Calculated properties

According to DD-r2SCAN, an As substitutional on Hf in monoclinic HfO₂ (M_tot = 0 μ_B at q = -3, M_tot = 1 μ_B at q = -4) (remark: one charge is never the lowest (negative U); the same atoms are lower as another defect; a lower electronic state was found; it has rearranged away from the named sites; one vibration describes it poorly; the host also self-traps holes; such values missed their lab check) has a luminescence band width at 0 K for capture of a hole by the defect with charge -4 of 0.39 eV.